First-principles data

Compound; Space group; Case; Functional; Result
FePtGe2; P2_1; -; PET-OMat-S (machine-learned potential); "modulus of rigidity (Hill average) 39.65 GPa; VRH-averaged elastic modulus E 106.8 GPa"
Fe5B2Si; I4/mcm; -2.4% isotropic strain within the (001) plane; PET-OMat-S (machine-learned potential); atomic volume 9.5 Å^3/atom